Computed values

Ba₆Se₃TeS₂ (C2/m, no. 12) by AM05 (remark: doubtful: it includes the strain energy of another functional's geometry) => enthalpy of mixing ΔH_mix from the P4/mmm end members Ba₂SeTe and Ba₂SeS 1.917 meV per atom